Calculated properties

formula & space group & case & theory & remark & surface energy γ [J m-2] \\
\hline
orthorhombic Cu$_2$O$_3$ & Fdd2 & (110) facet, 14.9 Å film & LDA & doubtful: it includes the strain energy of another functional's geometry & 1.7 \\